First-principles data

gas-phase dissociative ionization e⁻ + MoCl4(NCMe)2 → MoCl4(NCMe) + MeCN⁺ + 2 e⁻, NCMe: acetonitrile by B2GP-PLYP-D3(BJ)//ωB97X-D3(BJ) (remark: not checked against measurements) -> thermochemical threshold energy at 0 K 12.63 eV
YRu2P2 (I4/mmm, no. 139), r2SCAN structure by PBEsol + Boltzmann transport with a constant relaxation time (remark: the same calculation in r2SCAN missed its lab check on Hall coefficients for a constant mean free path) -> ordinary weak-field Hall coefficient at 295 K (negative if electron-like) (field along a) 5.05 ×10⁻¹⁰ m³/C, ordinary weak-field Hall coefficient at 295 K (negative if electron-like) (field along c) 2.46 ×10⁻¹⁰ m³/C, ordinary weak-field Hall coefficient at 295 K (negative if electron-like) (averaged over directions) 4.18 ×10⁻¹⁰ m³/C
GaAs (F-43m) with Mg on 6.25% of the Ga sites (1.4×10²¹ cm⁻³), periodic array of neutral dopants, at the undoped r2SCAN lattice, no spin-orbit coupling by TASK on r2SCAN geometries (remark: not checked against measurements) -> Fermi level below the valence band edge (undoped host with as many holes in rigid bands) 0.364 eV, density of states at the Fermi level (undoped host with as many holes in rigid bands) 6.1e+21 per eV per cm³
NbIr (Pmma), r2SCAN structure, axes b < c < a by r2SCAN + Boltzmann transport with a constant relaxation time (remark: this method missed its lab check on Hall coefficients for a constant mean free path) -> ordinary weak-field Hall coefficient at 295 K (negative if electron-like) (field along a) 1.28 ×10⁻¹⁰ m³/C, ordinary weak-field Hall coefficient at 295 K (negative if electron-like) (field along b) 1.73 ×10⁻¹⁰ m³/C, ordinary weak-field Hall coefficient at 295 K (negative if electron-like) (field along c) 0.913 ×10⁻¹⁰ m³/C, ordinary weak-field Hall coefficient at 295 K (negative if electron-like) (averaged over directions) 1.31 ×10⁻¹⁰ m³/C
gaseous GeH3(NMe2), name: (dimethylamino)germane by ωB97X-D3(BJ) -> Hirshfeld charge on the Ge atom 0.33 e, least positive Hirshfeld charge on one lone H on the central Ge -0.08 e, most positive Hirshfeld charge on one lone H on the central Ge -0.06 e, Hirshfeld charge on the dimethylamido ligand -0.13 e
CHCO(ads) → CHC(ads) + O(ads) on the Mo(110) surface by harmonic transition-state theory on RPBE//rev-vdW-DF2 -> log10 of the forward rate constant in s⁻¹ (200 °C) 3.9, log10 of the forward rate constant in s⁻¹ (300 °C) 5.5, log10 of the forward rate constant in s⁻¹ (400 °C) 6.6, log10 of the backward rate constant in s⁻¹ (300 °C, per site at unit coverages) -9.9
β-Si3N4(0001) functionalized with Si-H (6.0 nm⁻²) and NH (6.0 nm⁻²), reaction BuSH → SBu* + H* (by S-H scission, opening one of the surface's Si-N bonds; BuSH = butanethiol), 1.50 nm² cell by r2SCAN+rVV10 -> H-N distance at the transition state (a bond that the reaction forms) 1.03 Å, S-Si distance at the transition state (a bond that the reaction forms) 2.41 Å, S-H distance at the transition state (a bond that the reaction breaks) 2.08 Å, N-Si distance at the transition state (a bond that the reaction breaks) 1.98 Å, lower bound on the transition state's imaginary frequency 103 cm-1
ZrMoGe (Pnma, no. 62), r2SCAN structure, axes b < a < c by r2SCAN -> product ρλ of resistivity and mean free path (constant mean free path, along a) 18.5 ×10⁻¹⁶ Ω m², product ρλ of resistivity and mean free path (constant mean free path, along b) 30.2 ×10⁻¹⁶ Ω m², product ρλ of resistivity and mean free path (constant mean free path, along c) 21.5 ×10⁻¹⁶ Ω m², product ρλ of resistivity and mean free path (constant mean free path, from the conductivity's mean over directions) 22.4 ×10⁻¹⁶ Ω m²
amorphous InGaZnO4 of low density (5.53 g/cm³), O atom (bonded to 4 Zn; to 5 Zn without the defect; 3.59 Å from the defect) at an O vacancy holding one H (charge +1; as H on metal; the missing O was bonded to 1 In, 2 Ga and 1 Zn; nearest metals Ga at 1.7 Å, In at 2.5 Å, Ga at 2.6 Å, Zn at 2.7 Å and Ga at 3.4 Å) by LAK on r2SCAN geometries (remark: such values missed their lab check; a learned potential made the glass) -> quadrupole coupling C_Q of ¹⁷O 2.12 MHz
clean AlAs(110), band of the antisymmetric C-H stretch of CH3 bonded to C (6 modes per cell) at the reacting site after the step AsH2C(CH3)3(g) → AsHC(CH3)3* + H* (at two bonded surface atoms (bare Al and bare As)), 1.4 nm² cell by PBEsol (remark: not checked against measurements; the product may have lower forms) -> infrared intensity (per cell, field normal to the surface) 37 km/mol
Ta3N5 (Cmcm), interstitial Mo by DD-RSH-CAM (remark: a lower state may be missing; less sure for a partly filled d or f shell; an unsure finite-size correction; a charge may not be stable; this method missed its lab check) -> transition level above valence band (+6/+5) 0.64 eV, transition level below conduction band (+6/+5) 1.66 eV
CH3Cl/Ti5Si3(0001) with mixed Si/Ti termination by r2SCAN+rVV10//rev-vdW-DF2 (remark: the same calculation in rev-vdW-DF2 missed its lab check on binding energies; run without spin, with rev-vdW-DF2's change with spin added; the program warned about an electronic state; some starts fell apart, so it may be short-lived) -> harmonic free energy of adsorption at 10 Pa (200 °C) 0.29 eV, harmonic free energy of adsorption at 10 Pa (300 °C) 0.51 eV, harmonic free energy of adsorption at 10 Pa (400 °C) 0.72 eV
elemental silicon-I, C substitutional neighboring H in an interstitial position (C_Si–H_i), charge 0, spin 1/2, about C3v symmetry, nucleus: C with 1 H at 1.12 Å and 3 Si at 1.97 Å, part of the defect, 3.26 Å from the atom with the most spin by r2SCAN on HSE06 geometries -> net spin on the atom (in its Voronoi cell) 0.065 electrons
TiO2 in the rutile structure with Al on 2 of the Ti sites and 1 O site left vacant in 8 formula units, lowest arrangement found, (100) film clamped to the lattice of RuO2, space group P1, the ideal rutile cell's axes by PBEsol on r2SCAN+rVV10 geometries (remark: this method missed its lab check; functionals give different space groups) -> optical permittivity along a 5.68, optical permittivity along b 5.70, optical permittivity along c 6.35
breakup of surface-bound Al(CH3CH(CH2)CH3)F into AlF and CH3CH(CH2)CH3 adsorbates on aluminum-terminated gamma-TiAl(110) by harmonic transition-state theory on r2SCAN+rVV10//rev-vdW-DF2 (remark: the same calculation in rev-vdW-DF2 missed its lab check on barriers; the slab's lower magnetic state isn't used) -> log10 of the forward rate constant in s⁻¹ (200 °C) 6.7, log10 of the forward rate constant in s⁻¹ (300 °C) 7.8, log10 of the forward rate constant in s⁻¹ (400 °C) 8.5, log10 of the backward rate constant in s⁻¹ (300 °C, per site at unit coverages) 12.8
the reactant complex of the gas-phase oxidative addition Rh(acac) + SiH2Cl2 → Rh(SiH2Cl)(acac)Cl, triplet; acac: acetylacetonate by ωB97X-D3(BJ) (remark: a ground state's spin is unsure) -> entropy at 298 K and 1 bar relative to the separated reactants -164.0 J/(mol K)
Si2N2O (amorphous), one Ne atom, at one cell's bottleneck, in a ring of 7 Si, 6 N and 1 O atoms, centred 1.86 Å from the nearest atom of the undisturbed glass, closest contact Ne to O 2.14 Å, at the transition state by r2SCAN+rVV10 (remark: a learned potential made the glass) -> Bader charge of Ne -0.06 e, largest displacement of an atom of the glass 0.34 Å, strain energy of the glass 0.50 eV
Ru (elemental ruthenium) (P63/mmc, no. 194), unsupported (0001) film with a thickness of 0.64 nm, made, 3 atomic layers, with 7.9 F atoms/nm² adsorbed in an ordered layer on the top face, 300 K, current along [11-20] by PBEsol on rescaled r2SCAN geometries (remark: not checked against measurements) -> ballistic conductance per width 11.8 G₀/nm, ballistic conductance per cross-sectional area 1.43 ×10¹⁵ S/m², ratio to the bulk's ballistic conductance per area 0.975, ratio to the bulk's conductivity (at the same constant relaxation time) 0.831, ratio to the clean film's ballistic conductance (along the same crystal direction) 0.866
gas-phase dissociation BMe(NMe2)2 → B(NMe2)2 + CH3 by r2SCAN-D4//ωB97X-D3(BJ) (remark: not checked against measurements) -> bond dissociation energy at 0 K 3.91 eV
amorphous SiO2 film surface with an areal OH density of 4.1/nm², reaction O-[C4H12NSi]* + AlMe2(OiPr) → O-AlMe(OiPr)* + [C4H12NSi]Me (AlMe2(OiPr) = isopropoxodimethylaluminium) at a full inhibitor layer of bis(dimethylamino)dimethylsilane (bound by SiMe2(NMe2)2 + H* → SiC4H12N* + C2H7N; 2.1 per nm²), less one molecule per cell,, 1.45 nm² cell, gas at 10 Pa by transition-state theory on ωB97M-V//r2SCAN+rVV10 (remark: not checked against measurements; one patch of a glass that a learned potential made; the reference layer relaxed to a lower form; the slab has a lower form; with estimated vibrations) -> log10 of the rate constant of the reaction from the adsorbed state in s⁻¹ (250 °C) -8.5
isolated Nb⁰–Sb⁰ atom pair, lowest electronic state found by scalar-relativistic r2SCAN -> energy of the next electron configuration found above the lowest (1.4 Å apart) 0.02 eV, energy of the next electron configuration found above the lowest (1.5 Å apart) 0.82 eV, energy of the next electron configuration found above the lowest (1.8 Å apart) 0.32 eV, energy of the next electron configuration found above the lowest (2 Å apart) 0.49 eV, energy of the next electron configuration found above the lowest (2.2 Å apart) 0.72 eV, energy of the next electron configuration found above the lowest (2.4 Å apart) 0.61 eV
reaction Ti(N(CH3)2)* → Ti(CH3NCH2)* + H* on Si/Ti-terminated C54-TiSi2(131) (axes a < b < c) by rev-vdW-DF2 (remark: this method puts whole depositions too far uphill) -> reaction energy (each species adsorbed separately) 0.27 eV
clean (0001) surface of cobalt, O atom (bonded to 3 Co of the surface; one of 3 alike) of reacted O3 (split into 3 × O (on Co)), coverage 1.19 per nm² by r2SCAN on r2SCAN+rVV10 geometries (remark: other products may be lower) -> Bader charge of O (ground state) -0.96 e, Bader charge of O (with the core hole, counting its charge) -0.70 e, local spin moment of O (ground state) 0.21 μB, local spin moment of O (with the core hole) 0.10 μB, adsorbate's gain of Bader electrons with the core hole (which overstates the charge transfer) 0.75, range of the initial-state O 1s shifts over the like atoms (highest less lowest) 0.22 eV
m-hafnium(IV) oxide, C atom occupying an O lattice site neighboring a S atom occupying an O lattice site (C_O–S_O), charge +4, at a 3-fold site of O, C1 symmetry, atom: the defect's C, with 2 O and 2 Hf as neighbours by r2SCAN -> single-atom (Einstein) wavenumber (stiffest axis, with all other atoms held) 1083 cm-1, single-atom (Einstein) wavenumber (middle axis, with all other atoms held) 965 cm-1, single-atom (Einstein) wavenumber (softest axis, with all other atoms held) 551 cm-1
Si-O bond-breaking reaction between H2O and Si(CH3)3-OCH2CH3 in liquid water, 3 further explicit waters, in pure water, direct path with no adduct by ωB97M-V/SMD//B3LYP-D4 (remark: this method missed its lab check) -> Gibbs energy barrier at 25 °C (largest rise from the reactants or any minimum reached first) 144.8 kJ/mol, log10 of the Eyring rate per bond in s⁻¹ (25 °C, in pure water) -12.6
gas-phase reaction Al(CH3CH(CH2)CH3)2Cp → Al(CH3CH(CH2)CH3)2 + Cp by a collision-limit estimate on CCSD(T)//PBE0-D3(BJ) with Lindemann falloff (remark: not checked against measurements) -> log10 of an upper bound on the rate constant in s⁻¹ (300 °C, in 100 Pa of N2) -10.4
wurtzite indium mononitride, H in an interstitial position (H_i), charge +1 by HSE06 (remark: from a small supercell, whose images affect the defect strongly; rough, as an atom is too loosely held to be harmonic) -> stretching force constant between H and N (the nearest N) 36.0 eV/Å², stretching force constant between H and In (the 3 nearest In) 2.9 eV/Å², stretching force constant between H and N (the 2nd to 3rd nearest N) -0.2 eV/Å²
Rh (elemental rhodium) (Fm-3m, no. 225), unsupported (111) film with a thickness of 1.76 nm, made, 8 atomic layers, with 8 F atoms/nm² adsorbed in an ordered layer on the top face, 300 K, current along [1-21] by RPBE on rescaled r2SCAN geometries (remark: not checked against measurements) -> ballistic conductance per width (Fermi level shifted by -0.2 eV) 37.5 G₀/nm, ballistic conductance per width (Fermi level shifted by -0.1 eV) 36.6 G₀/nm, ballistic conductance per width (Fermi level shifted by +0.1 eV) 34.7 G₀/nm, ballistic conductance per width (Fermi level shifted by +0.2 eV) 35.2 G₀/nm
InGaZnO4 (R3m) with Be on 6.25% of the Zn sites (7.7×10²⁰ cm⁻³), crystal with Ga and Zn in separate layers, periodic array of neutral dopants, at the undoped r2SCAN lattice, site symmetry 3m by r2SCAN (remark: not checked against measurements) -> mean nearest-neighbor distance of Be 1.735 Å, shortest nearest-neighbor distance of Be 1.710 Å, longest nearest-neighbor distance of Be 1.743 Å, displacement of Be from the lattice site 0.06 Å, mean nearest-neighbor distance of the replaced atom in the undoped host 1.987 Å
antipolar Pbca-Hf0.5Zr0.5O2 with 3.12% of the host cations replaced by germanium, stress-free, one quasi-random Zr16Hf15GeO64 cell by r2SCAN+rVV10 -> effective coordination number of O 3.4, mean bond length of O 2.131 Å
gas-phase reaction In(OEt) → InH + MeCHO by transition-state theory on ωB97M(2)//ωB97M-V (remark: not checked against measurements; the saddle lies below the separated products) -> log10 of the high-pressure rate constant in s⁻¹ (200 °C) -1.6, log10 of the high-pressure rate constant in s⁻¹ (300 °C) 1.1, log10 of the high-pressure rate constant in s⁻¹ (400 °C) 3.0
gas-phase electron–POCl2 collision process yielding the PCl2⁺ fragment ion, a neutral O atom and 2 free electrons by ωB97M-V//ωB97X-D3(BJ) (remark: not checked against measurements) -> thermochemical threshold energy at 0 K 13.28 eV